Computed values

Within r2SCAN ΔSCF, an O atom (of a hydroxyl; neighbours Zn at 1.95 Å (which has 4 O), Zn at 2.07 Å (4 O), In at 2.35 Å (6 O); H at 0.969 Å; 0.97 Å from the defect) at interstitial H (charge +1; as a hydroxyl; nearest metals Zn at 2.4 Å, Zn at 2.5 Å, In at 2.7 Å, Ga at 3.5 Å and In at 3.6 Å) in amorphous InGaZnO4 of low density (5.24 g/cm³) (remark: a learned potential made the glass; without the cell's charged background, about 0.2 eV higher per unit of positive charge) is found to have a core-level O 1s binding-energy shift (relative to its element's mean in the defect-free film) of 2.05 eV.
Within r2SCAN ΔSCF on r2SCAN+rVV10 geometries, an O atom (in a molecule with no bond to the surface; bonded to H and C; donating an H bond to O) of intact adsorbed acetic acid on hydroxylated alpha-phase Al<sub>2</sub>O<sub>3</sub> (0001) with 15.3 × 10¹⁴ bridging OH groups per cm² (adsorbed at a surface density of 0.73 × 10¹⁴ per cm²) (remark: not checked against measurements) is found to have a core-level O 1s binding-energy shift (relative to O bonded to H and C in gaseous AcOH) of -2.55 eV, an initial-state part of the O 1s shift (relative to O bonded to H and C in gaseous AcOH) of -1.09 eV and a final-state (screening) part of the O 1s shift (relative to O bonded to H and C in gaseous AcOH) of -1.46 eV.
Mg incorporated on the Hf sublattice neighboring Si incorporated on the Hf sublattice in monoclinic hafnium(IV) oxide (charge -2, atom: O with 1 Si at 1.64 Å, 1 Hf at 2.06 Å and 1 Mg at 2.08 Å, 1.6 Å from the defect) was studied in HSE06 ΔSCF on r2SCAN geometries (remark: such values missed their lab check), where its core-level O 1s binding-energy shift (relative to the same site in the perfect crystal) equals 0.17 eV and its core-level O 1s binding-energy shift (relative to the mean over O's sites in the perfect crystal) equals -0.09 eV.
Within LAK ΔSCF on r2SCAN geometries, an O atom (neighbours Ga at 1.91 Å (which has 3 O), In at 2.20 Å (6 O), In at 2.22 Å (5 O), In at 2.31 Å (6 O); 2.61 Å from the defect) at an O vacancy holding one H (charge -1; as H on metal; the missing O was bonded to 2 In and 1 Ga; nearest metals In at 1.7 Å, In at 1.8 Å, In at 2.1 Å, In at 3.0 Å and In at 3.6 Å) in amorphous indium gallium zinc oxide with an atomic ratio of In:Ga:Zn = 4:1:1 (remark: not checked against measurements; a learned potential made the glass; it may ionize in a larger cell; metals trap two of the electrons, and in HSE06 such forms are almost never as stable as charge +1; without the cell's charged background, about 0.2 eV higher per unit of positive charge) is found to have a core-level O 1s binding-energy shift (relative to its element's mean in the defect-free film) of 0.13 eV.